Calculated properties

| crystal | symmetry | system | theory | remark | result |
|---|---|---|---|---|---|
| amorphous Ga-Zn oxide (Ga:Zn = 1:5) | - | O atom (neighbours Ga at 1.90 Å (which has 4 O), Zn at 1.96 Å (4 O), Zn at 1.98 Å (4 O), Zn at 2.36 Å (5 O)), defect-free, quenched sample 4 | HSE06 ΔSCF on r2SCAN geometries | not checked against measurements; a learned potential made the glass | core-level O 1s binding-energy shift (relative to its element's mean in the defect-free film) 0.40 eV |
| hafnon (HfSiO4) | - | Ti_{Hf}–P_{Si}, charge +1, atom: O with 1 P at 1.53 Å, 1 Hf at 2.18 Å and 1 Ti at 2.43 Å, 1.5 Å from the defect | PBEsol ΔSCF on r2SCAN geometries | such values missed their lab check | core-level O 1s binding-energy shift (relative to the perfect crystal) 1.03 eV |
| a-GaZnO (Ga:Zn = 2:1) | - | O atom (neighbours Ga at 1.86 Å (which has 4 O), Ga at 1.87 Å (4 O), Ga at 1.88 Å (4 O)), pristine structure from quench run 8 | LAK ΔSCF on r2SCAN geometries | not checked against measurements; a learned potential made the glass | core-level O 1s binding-energy shift (relative to its element's mean in the defect-free film) 0.75 eV |
| a-GaZnO (Ga:Zn = 1:1) | - | O atom (neighbours Ga at 1.84 Å (which has 4 O), Ga at 1.89 Å (4 O), Zn at 2.03 Å (4 O)), pristine structure from quench run 8 | LAK ΔSCF on r2SCAN geometries | not checked against measurements; a learned potential made the glass | core-level O 1s binding-energy shift (relative to its element's mean in the defect-free film) 0.32 eV |
| a-InGaO (In:Ga = 1:2) | - | O atom (neighbours Ga at 1.79 Å (which has 4 O), Ga at 1.83 Å (4 O), In at 2.08 Å (5 O)), pristine structure from quench run 7 | LAK ΔSCF on r2SCAN geometries | not checked against measurements; a learned potential made the glass | core-level O 1s binding-energy shift (relative to its element's mean in the defect-free film) 0.68 eV |
| a-GaZnO (Ga:Zn = 1:2) | - | O atom (neighbours Ga at 1.92 Å (which has 4 O), Zn at 1.99 Å (4 O), Zn at 2.00 Å (4 O), Zn at 2.01 Å (4 O)), pristine structure from quench run 7 | r2SCAN ΔSCF | not checked against measurements; a learned potential made the glass | core-level O 1s binding-energy shift (relative to its element's mean in the defect-free film) 0.19 eV |
| fluorinated monoclinic HfO2(001), with 7.6 bridging F per nm² | - | O atom (bonded to Ru; one of 3 alike) of intact adsorbed RuO4, coverage 0.95 per nm² | HSE06 ΔSCF on r2SCAN+rVV10 geometries | not checked against measurements; one of several forms of this termination; the surface is metastable, as it has a lower form; less sure, as electrons probably drifted into a level that the hole pulls down | core-level O 1s binding-energy shift (relative to O bonded to Ru in gaseous RuO4) -0.92 eV |
| HfZrO4 | Pc | H_{i}–Y_{Hf}, polar orthorhombic phase, Hf and Zr in alternate (001) planes, charge 0, atom: O with 1 Zr at 2.06 Å, 1 Hf at 2.09 Å and 1 Y at 2.15 Å, 2.1 Å from the defect | r2SCAN ΔSCF | such values missed their lab check | core-level O 1s binding-energy shift (relative to the same site in the perfect crystal) -0.24 eV; core-level O 1s binding-energy shift (relative to the mean over O's sites in the perfect crystal) -0.46 eV; initial-state part of the O 1s shift (relative to the same site in the perfect crystal) -0.28 eV; final-state (screening) part of the O 1s shift (relative to the same site in the perfect crystal) 0.04 eV |